At the r2SCAN+D3(BJ) level, a P-for-Se substitution (site 3 of 5) in InGa<sub>7</sub>Te<sub>3</sub>Se<sub>5</sub> [#156] (1 in 15) shows a substitutional energy of 1.43 eV.
According to PBEsol, Sr substituting for Lu in scheelite-type LuVO4 [I41/a] (1 in 4) has a substitutional energy of 3.85 eV.
According to PBEsol, Si substituting for Sn (site 5 of 5) in Sn5Ge8C [Cm] (1 in 15) has a substitutional energy of -0.19 eV.
At the r2SCAN-L level, a Pt-for-Ti substitution (3-fold site) in Ti<sub>3</sub>C<sub>2</sub>Si MAX phase (1 in 24) (remark: doubtful: it includes the strain energy of another functional's geometry) shows a substitutional energy of 3.03 eV.
According to r2SCAN+SOC, a Pb-for-Ag substitution in Ca<sub>2</sub>IrAgC [#123] (1 in 6) (remark: doubtful: it includes the strain energy of another functional's geometry) has a substitutional energy of -0.68 eV.
According to HSE06, La substituting for Ca in Sr5Ca2 [C2/m] (1 in 8) has a substitutional energy of 0.54 eV.
According to PBEsol, a P-for-Te substitution (site 5 of 5) in Cd<sub>4</sub>Hg<sub>2</sub>SeTe<sub>5</sub> [#156] (1 in 15) has a substitutional energy of 0.99 eV.
At the MS-PBEl level, a Cd-for-Cu substitution in infinite-layer CaCuO<sub>2</sub> (1 in 8) (remark: doubtful: it includes the strain energy of another functional's geometry) shows a substitutional energy of 0.52 eV.
According to r²SCAN, a Ga-for-Nb substitution in ferroelectric lithium niobate [#161] (1 in 8) has a substitutional energy of 8.13 eV.
At the PBEsol level, Hg substituting for Zn in Cd2ZnSSe2 [P3m1] (1 in 4) shows a substitutional energy of 0.94 eV.
According to r2SCAN+SOC, an Ag-for-Pt substitution (next to 1 Al, 7 Pt and 4 Zn) in Pt<sub>5</sub>Zn<sub>2</sub>Al [#55] (1 in 20) (remark: doubtful: it includes the strain energy of another functional's geometry) has a substitutional energy of 0.55 eV.
According to HSE06, a Tl-for-Al substitution in Zr<sub>3</sub>In<sub>2</sub>Al [#123] (1 in 4) (remark: doubtful: it includes the strain energy of another functional's geometry) has a substitutional energy of 0.85 eV.
At the LDA level, a Cd-for-In substitution (site 2 of 4) in In<sub>4</sub>GaAl<sub>3</sub>N<sub>8</sub> [#6] (1 in 8) (remark: doubtful: it includes the strain energy of another functional's geometry) shows a substitutional energy of 2.23 eV.
At the LDA level, an Ag-for-Zn substitution in Ni<sub>6</sub>Zn<sub>2</sub>C [#225] (1 in 8) (remark: doubtful: it includes the strain energy of another functional's geometry) shows a substitutional energy of 1.61 eV.
At the SevenNet-0 (machine-learned potential) level, an Ag-for-Mg substitution in wurtzite-stannite MgCu<sub>2</sub>SiS<sub>4</sub> (1 in 4) shows a substitutional energy of 2.36 eV.
At the r2SCAN+SOC level, a Hf-for-Ta substitution in trirutile zinc tantalate (1 in 8) (remark: doubtful: it includes the strain energy of another functional's geometry) shows a substitutional energy of 0.97 eV.